Computed values

## 4H-SiC (P6₃mc, no. 186), Ag-on-Si substitution (Ag_Si), 4H polytype, hexagonal (h) Si site, charge -1, 2 unpaired electrons, no free-carrier scattering, 1e20 defects/cm³, 300 K, relaxation-time approximation
HSE06 (partly with r2SCAN force constants) + T-matrix and Boltzmann transport results
remark: the same calculation in r2SCAN missed its lab check on dopants that give free carriers; the defect's scattering is probably a little low; leaves out scattering by the defect's spin or reorientation; may not be converged in the phonon mesh; rough, as its electronic state depends on the k-points; the force constants are rough
cut-off frequency below which phonon modes account for 50% of the lattice heat conduction: 2.1 THz
phonon MFP Λ at κ_cum/κ_L = 50%: 1100 nm